1. Mg2Pd3Si [R-3m]: HSE06 electronic density of states near the Fermi level (within about 0.4 eV) 0.192 states/eV per atom
2. K2Zn3O4 [C2/c], V_Zn^× (site 1 of 2), supercell size: 36 atoms: r2SCAN mean radial shift ⟨Δr⟩ of the defect's first neighbours (negative if inward) 0.413 angstrom, maximum atomic displacement in the host lattice 0.529 angstrom